1. a-SiCN:H (21 at.% H, Si46N32C26H28), one N2 molecule, at one cell's lowest site, centred 2.18 Å from the nearest atom of the undisturbed glass, closest contact N to H 2.21 Å: rev-vdW-DF2 on r2SCAN+rVV10 geometries (remark: not checked against measurements; the glass is a bond-switching model; for the intact gas, which may also react with the glass) solution energy (from the free gas, negative if bound) 0.25 eV
2. hexagonal NbN (P-6m2), Al substituting for Nb, rich limits set by the pure elements or spontaneous vacancies, ignoring other compounds: PBEsol on r2SCAN geometries (remark: not checked against measurements) solution energy (Nb-rich, Al from bulk Al) 2.47 eV, solution energy (N-rich, Al from bulk Al) -0.19 eV
3. cubic Cu (Fm-3m), bound vacancy–boron pair, B next to 12 Cu, including the vacancy's formation, B taken from B2H6 with release of H2: RPBE on rescaled r2SCAN geometries (remark: not checked against measurements) solution energy (without zero-point energy) 2.13 eV, solution energy (with zero-point energy from r2SCAN) 1.72 eV
4. cubic Al3Sc (Pm-3m), Ru substituting for Sc: RPBE on r2SCAN geometries (remark: not checked against measurements) solution energy (against bulk Ru and bulk Sc) 1.36 eV